Compound  Symmetry  Case  Theory  Remark  Energy per atom referenced to the I212121 atomic arrangement [meV/atom]
AlKSeTe  P222_1  -  LAK  doubtful: it includes the strain energy of another functional's geometry  -4.621
SnCdAsP  Ama2  C2-type order, 58% pairs of dissimilar atoms  SG4  doubtful: it includes the strain energy of another functional's geometry  2.482